Computed values

Antisite Ta on the Al sublattice in alumotantite (AlTaO₄) (in the growth that favours it most) was studied in r2SCAN with HSE06 band edges (remark: further charges may be stable), where its formation energy with Fermi level in mid gap equals -2.11 eV. TiV5Ga2 [P-4m2] was studied in r2SCAN with spin–orbit coupling, where its orbital moments (spins along [0.10 0.10 1], Ti) equals -0.003 μB. Within r2SCAN+rVV10 shifted to the HSE06 gap, C₁₀H₈MnN₆O₄S₂ [P1̄] is found to have a direct absorption at 589 nm of 4.4 per μm. Within r²SCAN, the 197Au Mössbauer spectrum of Co2AuAl3 [P4/mmm] is found to have a quadrupole splitting (Au) of -0.95 mm/s, a field gradient Vzz (Au) of -8.94 ×10²¹ V/m² and a field gradient's asymmetry (Au) of 0.00. the MgS₀.₉₃₇₅Se₀.₀₆₂₅–In₀.₄₃₇₅Al₀.₅₆₂₅P heterointerface on a (110) GaAs substrate was studied in HSE06 with spin–orbit coupling (remark: this method failed a lab check: barrier for electrons), where its electron barrier from the first layer into the second equals -0.293 eV. CsCrP₂S₇ [C2] (at 600 K) was studied in r²SCAN, where its median speed (heat carriers along the best direction) equals 1.2 km/s. MoCrRuPt [Pmmm] was studied in r²SCAN, where its field gradient Vzz (Ru) equals -2.98 ×10²¹ V/m². Electron carriers in Ca₂Ti₇O₁₆ [R3̄] was studied in r2SCAN with spin–orbit coupling (remark: The electrons are so heavy that they may hop rather than move in bands, which the calculation assumes), where its highest power factor over relaxation time (300 K) equals 19 ×10¹⁰ W/(m K² s), its highest power factor over relaxation time (600 K) equals 24 ×10¹⁰ W/(m K² s) and its highest power factor over relaxation time (900 K) equals 25 ×10¹⁰ W/(m K² s).